{"compound": "thermal ALD of Ni on Ni(111) from NiCl2, then O2, then CH3OH", "system": "doses: 10 Pa for 2 s then 100 Pa for 10 s then 100 Pa for 10 s, with 5 s purges", "method": "a mean-field microkinetic model on r2SCAN+rVV10//rev-vdW-DF2 (worse than guessing on published processes)", "remark": "this model missed its lab check; growth may be false or begin too cold, as the functionals may put it too far downhill; saturation is unsure, as dense layers rebuild the surface; self-limited growth, with solid NiO favoured", "net Ni GPC at 400 °C [atoms/nm²]": 0.28}
{"compound": "thermal ALD of Ni2Si on Ni-terminated δ-Ni2Si(100) (axes b < a < c) from NiCp2, then Si3H8", "system": "doses: 10 Pa for 2 s then 100 Pa for 10 s, with 5 s purges", "method": "a mean-field microkinetic model on r2SCAN+rVV10//rev-vdW-DF2 (worse than guessing on published processes)", "remark": "this model missed its lab check; the model has no sink for the precursor's carbon, so any that stays limits growth; saturation is unsure, as dense layers rebuild the surface; no growth of Ni2Si; that may be false, as this functional puts deposition too far uphill", "net Ni GPC at 100 °C [atoms/nm²]": 0.00, "net Si GPC at 100 °C [atoms/nm²]": 0.00}
{"compound": "thermal atomic layer deposition of NiSi on NiSi(010) (Ni/Si-terminated, axes b < a < c), first dose CpNi(allyl), second dose Si3H8", "system": "doses: 10 Pa for 2 s then 100 Pa for 10 s, with 5 s purges", "method": "a mean-field microkinetic model on optB88-vdW//rev-vdW-DF2 (worse than guessing on published processes)", "remark": "this model missed its lab check; growth from the precursor alone may be false; the precursor already loosens a ligand as it lands; the model has no sink for the precursor's carbon, so any that stays limits growth; saturation is unsure, as dense layers rebuild the surface; no growth of NiSi, with solid C favoured; that may be false, as this functional puts deposition too far uphill; not yet steady; a gap in growth may be false, as a full layer can jam in the model", "net Ni GPC at 100 °C [atoms/nm²]": 0.0084, "net Si GPC at 100 °C [atoms/nm²]": 0.00, "net Ni GPC at 300 °C [atoms/nm²]": 0.13, "net Si GPC at 300 °C [atoms/nm²]": 0.26}